Simulation summary

Formula & Space group & Theory & Result \\
\hline
Ca2PPd2 & Immm, no. 71 & r²SCAN & states at the Fermi level per eV per atom of its element (Ca 3d) 0.13; states at the Fermi level per eV per atom of its element (Pd 4d) 0.13; states at the Fermi level per eV per atom of its element (P 3p) 0.29 \\
Br6KRb2Sc & P21/c, no. 14 & r2SCAN+rVV10 & mean Bader basin volume (Rb) 29.3 Å³; mean Bader basin volume (K) 20.7 Å³; mean Bader basin volume (Sc) 10.3 Å³; mean Bader basin volume (Br) 42.3 Å³ \\
BaBi2PdPt & P21/m, no. 11 & r2SCAN+rVV10 & permittivity at 633 nm (ε1) -1.4; permittivity at 633 nm (ε2) 12 \\
Al2Pt7Sn & I4/mmm, no. 139 & r²SCAN & field gradient Vzz (Al) 0.16 ×10²¹ V/m²; field gradient's asymmetry (Al) 0.00; quadrupole coupling size (Al) 0.572 MHz; highest NQR line (Al) 0.172 MHz; field gradient Vzz (Sn) -0.78 ×10²¹ V/m²; field gradient's asymmetry (Sn) 0.00 \\
Au2P2Sn & Cmcm, no. 63 & r²SCAN & electrons per atom (filled shells, P 3p) 3.5; band centre from the Fermi level (filled shells, P 3p) -5.35 eV \\
Y3Zn4Al7 & C2/m & r²SCAN & shear modulus 59.1 GPa; Young's modulus 144 GPa; Poisson ratio 0.22; density 4.63 g/cm³; hydrostatic bulk modulus 85.5 GPa; universal anisotropy index 0.21 \\
FeNbPd6 & P4/mmm, no. 123 & r²SCAN & mean Bader basin volume (Nb) 12.5 Å³; mean Bader basin volume (Fe) 11.3 Å³; mean Bader basin volume (Pd) 15.9 Å³ \\
Ti5TaCo4 & P4/mmm & r²SCAN & interband ε2 (3 eV) 25; interband ε2 (5 eV) 9.7 \\
Mg2RhZr & P4mm, no. 99 & r²SCAN & bulk modulus 68 GPa \\
Hf4Ru5Ti & P4/mmm, no. 123 & r²SCAN & reflectance (450 nm) 51 %; reflectance (550 nm) 53 %; reflectance (633 nm) 54 %; reflectance (650 nm) 54 % \\
VFe4Co & P4/mmm & r²SCAN & volume 11.8 Å³ per atom \\
BeHgSe2 & P-4m2, no. 115 & r²SCAN & electron density of states mass 0.12 m_e; effective density of conduction states at 300 K 1e+18 per cm³; distance to the next conduction band 2.38 eV; hole mass 0.60 m_e; hole density of states mass 1.2 m_e; effective density of valence states at 300 K 3.2e+19 per cm³ \\